Calculations on Sc4NiIr3 (I4/mmm) with r2SCAN yield a states at the Fermi level per eV per atom of its element (Sc 3d) of 0.25, a states at the Fermi level per eV per atom of its element (Ni 3d) of 0.55 and a states at the Fermi level per eV per atom of its element (Ir 5d) of 0.25.